DFT results

PBEsol predicts that ZnC4H4SeS3 (P1) has a V/N of 16.8 Å3/atom.
r2SCAN predicts that NaAgAsCl6 (C2) has a V/N of 25.7 Å3/atom.
PET-MAD-S 1.6 (machine-learned potential) gives Sn2PbSi (P3m1) (at 1.5 GPa) a V/N of 31.8 Å3/atom.
r2SCAN+SOC gives Pd4GeSi (P4/mmm) a V/N of 15.9 Å3/atom.
HSE06 predicts that TiV4W (F-43m) has a V/N of 14.1 Å3/atom.
PET-OMat-S (machine-learned potential) gives Li2Ga2Se3Te (C2) (biaxially strained by -2% in the (010) plane) a V/N of 25.1 Å3/atom.
Tersoff (force field) predicts that GeSi7 (Cm) (biaxially strained by -1.6% in the (001) plane) has a V/N of 19.9 Å3/atom.
MACE-MPA-0 (machine-learned potential) gives TiWCoCu (Pmmm) (+1% uniaxial strain parallel to [001]) a V/N of 13.5 Å3/atom.
r2SCAN gives Au6ZnCu2 (P-1) a V/N of 15.8 Å3/atom.
PBEsol predicts that CdIn4P4Se (R3m) has a V/N of 25.9 Å3/atom.
PBEsol gives Ti2ZrVGe2 (P-4m2) (biaxially strained by -1.5% in the (001) plane) a V/N of 16.0 Å3/atom.
r2SCAN predicts that Mg6Ga2N (Fm-3m) has a V/N of 17.5 Å3/atom.